DFT results

* 4H-SiC, nitrogen interstitial defect next to a hydrogen interstitial defect, 4H polytype, charge state +1, point group Cs: r²SCAN H-C bond distance at the defect site 1.091 Å, N-C bond distance at the defect site 1.353 Å, total spin moment m_spin 1 Bohr magnetons